Compound & Symmetry & Case & Theory & Remark & Result \\
\hline
Ir(PF$_{3}$)$_{4}$ + H$_{2}$ abstraction channel of the gas-phase H + IrH(PF$_{3}$)$_{4}$ reaction & - & - & ωB97X-D3(BJ) & - & reaction entropy at 298 K and 1 bar 22.1 J/(mol K); zero-point contribution to the reaction enthalpy 4.1 kJ/mol \\
Y interstitial in a-LaAlO$_{3}$ & - & charge +3, Fermi level at mid-gap, mean over cells' lowest sites & PBEsol on r2SCAN geometries & not checked against measurements; a learned potential made the glass & solution energy (against bulk Y) -4.11 eV; solution energy (against a free Y atom) -8.72 eV \\
2H-AlN & - & complex of Zn at the Al position and S at the N position, charge +1, spin 1/2, about Cs symmetry & PBEsol on HSE06 geometries & - & net spin on all the Al atoms 0.03 electrons; net spin on all the N atoms 0.88 electrons; net spin on all the S atoms 0.04 electrons; net spin on all the Zn atoms 0.05 electrons \\
gas-phase formation of InClI$_{2}$ and HCl from InCl$_{2}$I and HI by protonolysis & - & - & ωB97X-D3(BJ) & - & activation entropy at 298 K and 1 bar (from separated reactants, singlet path) -143.8 J/(mol K); zero-point contribution to the activation enthalpy (from separated reactants, singlet path) -1.8 kJ/mol \\
splitting of CCHC(O)O* into co-products CHC* and CO$_{2}$* on the (111) face of platinum & - & - & harmonic transition-state theory on optB88-vdW//rev-vdW-DF2 & the same calculation in rev-vdW-DF2 missed its lab check on barriers & log10 of the forward rate constant in s⁻¹ (200 °C) 4.6; log10 of the forward rate constant in s⁻¹ (300 °C) 6.3; log10 of the forward rate constant in s⁻¹ (400 °C) 7.6; log10 of the backward rate constant in s⁻¹ (300 °C, per site at unit coverages) 4.4 \\
dimerized silicon (100)-(2×1) with one Si–H bond per dimer atom & - & reaction Si-H* + AlMe3 → Si-Me* + AlHMe2 (ligand's swap with surface hydrogen), 1.18 nm² cell & r2SCAN+rVV10 & its k-points omit Γ, so the gap may be too wide & highest occupied level of the slab (before the step, relative to vacuum) -5.25 eV; lowest unoccupied level of the slab (before the step, relative to vacuum) -3.56 eV; highest occupied level of the slab (after the step, with any gaseous product gone, relative to vacuum) -5.08 eV \\
perovskite PbTiO3 with 1 Zr for Ti in 8 formula units & - & stress-free, space group P4mm & DD-PBE0 on r2SCAN+rVV10 geometries & not checked against measurements; functionals give different forms of the perovskite cell & calculated band gap 2.86 eV \\
H abstraction step Ir(N,N′-dimethylacetamidinate)(CO)$_{2}$* → Ir(CH$_{3}$NC(CH$_{3}$)NCH$_{2}$)(CO)$_{2}$* + H* on iridium(111) at an Zn precoverage of 15.5 nm⁻² & - & 1.61 nm² cell, Me-amd: N,N'-dimethylacetamidinate & RPBE//rev-vdW-DF2 & - & energy of the transition state relative to the gas-phase reactant 2.54 eV; energy of the transition state less that on the clean surface, both relative to the gas 2.72 eV \\
TaN(001)/a-Al$_{2}$O$_{3}$/TaN(001) stack & - & O atom (bonded to 4 Al at 1.78 to 2.16 Å; 5.2 Å into the amorphous Al2O3 from the electrode's outer plane) in a stack & r2SCAN ΔSCF & atoms' shifts narrowly missed their lab check; one small model of the interface; the stack has a lower, rebuilt form; the oxide's binding energies are probably too high & core-level O 1s binding energy (from the Fermi level, calibrated to one measured line) 533.27 eV \\
near-interface N_O plus H in an a-Al$_{2}$O$_{3}$/a-InGaZnO$_{4}$ stack & - & 0.6 Å into the amorphous InGaZnO4 from interface 2 & HISS & one site in one model; shallow levels aren't counted; the passivant doesn't stay bonded at the defect; includes a wider rearrangement of the stack; a more oxidized form may be more stable & stable charge with the Fermi level at the VBM of amorphous InGaZnO4 6 e; stable charge with the Fermi level at the CBM of amorphous InGaZnO4 0.00 e \\
gaseous B(NCO)3 & - & name: tris(isocyanato)borane & G0W0@ωB97X-D3(BJ)//ωB97X-D3(BJ) & - & binding energy of occupied level 7 (counted from the highest, with levels of like energy grouped) 19.6 eV \\
HfNI$_{3}$(ads) on HfN(100) with Hf/N termination & - & - & rev-vdW-DF2 & - & net Bader charge on the adsorbate -1.35 e; work function change on adsorption (one adsorbate per 1.03 nm²) 1.25 eV; highest harmonic wavenumber of the adsorbate 750 cm-1 \\
amorphous HfO$_{2}$ surface at a coverage of 6.7 OH per nm² & - & Cl atom (bonded to Ge; accepting an H bond from O; one of 3 alike) of intact adsorbed GeCl4, coverage 0.84 per nm² & r2SCAN on r2SCAN+rVV10 geometries & one small patch, and a learned potential made the glass; at best metastable, as a reacted form is lower & Bader charge of Cl (ground state) -0.58 e; Bader charge of Cl (with the core hole, counting its charge) 0.07 e; adsorbate's gain of Bader electrons with the core hole (which overstates the charge transfer) 0.16; range of the initial-state Cl 2p3/2 shifts over the like atoms (highest less lowest) 0.14 eV \\
the gas-phase protolysis ZrCl4 + CH3CH(CH3)OH → Zr(CH3CH(CH3)O)Cl3 + HCl & - & - & ωB97M-V//ωB97X-D3(BJ) & this method missed its lab check on transition metals' reaction enthalpies & reaction enthalpy at 298 K -14.7 kJ/mol; Gibbs energy of reaction at 100 °C and 1 bar -10.7 kJ/mol; Gibbs energy of reaction at 200 °C and 1 bar -8.8 kJ/mol; Gibbs energy of reaction at 300 °C and 1 bar -6.9 kJ/mol; Gibbs energy of reaction at 400 °C and 1 bar -4.9 kJ/mol \\
monoclinic ZrO2 & P21/c & interstitial O, net spin 0 μB at charge +2 and 1 μB at charge +1 & HISS & a lower electronic state was found; one charge is never the lowest (negative U); such values missed their lab check & relaxation energy (charge +2, from the geometry of charge +1) 2.31 eV; Huang Rhys factor (charge +2, from the geometry of charge +1) 33; effective phonon energy (charge +2, along the +2/+1 configuration coordinate) 69 meV; relaxation energy (charge +1, from the geometry of charge +2) 4.39 eV; Huang Rhys factor (charge +1, from the geometry of charge +2) 130; effective phonon energy (charge +1, along the +2/+1 configuration coordinate) 33 meV \\
non-crystalline In-Zn oxide of metal composition In:Zn = 2:1 & - & O atom (bonded to 2 In and 1 Zn; to 3 In and 1 Zn without the defect; 3.10 Å from the defect) at an O vacancy (charge +2; the missing O was bonded to 3 In; nearest metals In at 2.3 Å, In at 2.7 Å, In at 2.8 Å, Zn at 2.9 Å and Zn at 3.0 Å) & LAK on r2SCAN geometries & such values missed their lab check; a learned potential made the glass; includes a lasting rearrangement of the glass & quadrupole coupling C_Q of ¹⁷O 3.54 MHz \\
non-crystalline In-Ga oxide of metal composition In:Ga = 1:5 & - & O atom (of a hydroxyl; neighbours Ga at 1.97 Å (which has 5 O), Ga at 2.10 Å (5 O), Ga at 2.23 Å (5 O); H at 0.964 Å; 0.96 Å from the defect) at interstitial H (charge -1; as a hydroxyl; nearest metals Ga at 2.6 Å, Ga at 2.6 Å, Ga at 2.7 Å, Ga at 2.8 Å and Ga at 3.0 Å) & HSE06 ΔSCF on r2SCAN geometries & a learned potential made the glass; metals trap two of the electrons, and in HSE06 such forms are almost never as stable as charge +1; includes a lasting rearrangement of the glass; without the cell's charged background, about 0.2 eV higher per unit of positive charge & core-level O 1s binding-energy shift (relative to its element's mean in the defect-free film) 1.48 eV \\
amorphous In-Ga-Zn oxide (In:Ga:Zn = 1:1:4) & - & O atom (bonded to 1 In and 3 Zn; 3.49 Å from the defect) at interstitial H (charge -1; as a hydroxyl; nearest metals Zn at 2.3 Å, Zn at 2.5 Å, Zn at 2.5 Å, Zn at 2.6 Å and Ga at 2.9 Å) & r2SCAN & such values missed their lab check; a learned potential made the glass; it may ionize in a larger cell; metals trap two of the electrons, and in HSE06 such forms are almost never as stable as charge +1; includes a lasting rearrangement of the glass & quadrupole coupling C_Q of ¹⁷O 1.96 MHz; field-gradient asymmetry η 0.83 \\
Sc occupying a single Si vacancy 5.4 Å below the ScSi(010) surface with Sc termination & - & axes c < a < b & r2SCAN+rVV10 on rescaled rev-vdW-DF2 geometries & the same calculation in rev-vdW-DF2 missed its lab check on pure metals; run without spin, though it may be magnetic & substitution energy (Sc taken from solid Sc, Si returned to solid Si) 3.33 eV \\
MgAl2O4 spinel & Fd-3m & Ru on Al's site & r2SCAN with HSE06 band edges & - & zero phonon line (electron capture at charge +1) 4.17 eV; relaxation energy (electron capture at charge +1) 0.95 eV; mean phonon energy (electron capture at charge +1) 86 meV; lower bound on the Huang Rhys factor (electron capture at charge +1) 10.9; classical barrier to nonradiative capture (electron capture at charge +1) 2.75 eV; emission width at 300 K (electron capture at charge +1) 0.70 eV \\
m-phase HfO$_{2}$(010) film between TiN(001) contacts with 7.5 added oxygen atoms per square nanometer & - & Ti atom (bonded to 5 N at 2.06 to 2.14 Å and 1 O at 2.10 Å; bonded to the added O; 2.3 Å into the electrode from the electrode's outer plane) at interstitial O (0.3 Å into the electrode from the electrode's outer plane) in a stack & r2SCAN ΔSCF & atoms' shifts narrowly missed their lab check; one small model of the interface; includes a wider rearrangement of the stack; atoms move off their sites & core-level Ti 2p binding-energy shift (relative to the same atom without the defect) -0.12 eV \\
HfSiO$_{4}$ & #141 & complex of Ti at the Hf position and Al at the Si position, charge +1, spin 1, about C1 symmetry, nucleus: Ti with 8 O at 1.94 to 2.35 Å, part of the defect, 4.49 Å from the atom with the most spin & r2SCAN on HSE06 geometries & transition-metal guests' couplings missed their lab check; the orbital term is left out, and may be large; in a test radical the isotropic part was over 25% off the all-electron value & axial ⁴⁷Ti hyperfine coupling b (A∥ = a + 2b) 0.09 MHz \\
4H-SiC & #186 & complex of Mg at the Si position and B at the Si position, on the quasi-cubic site of Si and the quasi-cubic site of Si, net spin 2 μB at charge -1 and 1 μB at charge -2 & HSE06 & the spin is unsure & mass-weighted displacement ΔQ between the charge states (-1/-2) 0.75 amu^½ Å; largest displacement of an atom between the charge states (-1/-2) 0.06 Å \\
InGaZnO4 & P2/m & vacancy of O, Ga and Zn ordered in rows, charge +1, spin 1/2, on the O site with 3 In and 1 Zn at a mean 2.12 Å, about Cs symmetry & HSE06 & this charge is never the stable one & net spin on all the Ga atoms 0.02 electrons; net spin on all the In atoms 0.42 electrons; net spin on all the O atoms 0.45 electrons; net spin on all the Zn atoms 0.11 electrons \\
reaction SiH3N(CH3)2* → N(CH3)2* + SiH3* on Co/Si-terminated CoSi(100) precovered with 3.2 Me-amd per nm² & - & 1.56 nm² cell, Me-amd: N,N'-dimethylacetamidinate & harmonic transition-state theory on rev-vdW-DF2 & this method missed its lab check on clean surfaces' barriers; the layer has a lower arrangement that the search missed; only an estimate, as no saddle converged; may be too fast, as any rise to the separated fragments isn't counted & log10 of the reaction probability per collision from the gas (300 °C, if the layer doesn't block it) -16.4 \\
amorphous SiO$_{2}$ containing one OH for every six silicon atoms (simulated as Si$_{36}$O$_{75}$H$_{6}$) & - & reaction Si-OH + HBr → Si-Br + H2O of one molecule with one Si-OH bond, at one 1.61 Å bond picked as typical, with the attacked Si bonded to 4 O, and the leaving O to 1 H and 1 Si at an angle of 125° to the bond & r2SCAN+rVV10 & not checked against measurements; the glass is a bond-switching model & energy of the molecule beside the bond before it reacts (relative to the free gas and the empty glass) -0.37 eV \\
pristine In$_{0.5}$Ga$_{0.5}$As(110) & - & C atom (bonded to O, and to Ga of the surface) of intact adsorbed CO, coverage 0.69 per nm² & HSE06 ΔSCF on r2SCAN+rVV10 geometries & not checked against measurements; the alloy is an ordered stand-in; less sure, as electrons probably drifted into a level that the hole pulls down & core-level C 1s binding-energy shift (relative to C bonded to O in gaseous CO) -3.75 eV \\
planar-constrained hexagonal h-AlN with 16.7% of the cations replaced by Ca and 16.7% by Hf & - & clamped to the wurtzite phase's (0001) plane at 0% biaxial strain, one quasi-random Al32Ca8Hf8N48 cell & PBEsol & not checked against measurements & lattice constant a 3.303 Å; lattice constant c 4.612 Å \\
1,3-CHD/Rh(100) & - & chd: 1,3-cyclohexadiene & RPBE//rev-vdW-DF2 & the same calculation in rev-vdW-DF2 missed its lab check & adsorption energy (negative if bound) -1.02 eV; formation energy (against CH4(g) and H2(g)) 6.25 eV \\
TiTaN2 & I41/amd & Ga migration by the vacancy mechanism, an ordered alloy, on N's site, paired with a vacancy of N & PBEsol on r2SCAN geometries & not checked against measurements & solute-vacancy binding energy (positive if they attract) 0.77 eV \\
substitutional Sb on the Se site in freestanding 1T-ZrSe$_{2}$ monolayer & - & - & r2SCAN+rVV10 & not checked against measurements & formation energy when neutral (from solid Sb and solid Se) 2.91 eV \\
Ag & Fm-3m & free-standing 2.29 nm diameter [110] nanowire, 69 atoms per repeat & PBEsol on rescaled r2SCAN geometries & - & density of states at the Fermi level 0.302 states/(eV atom) \\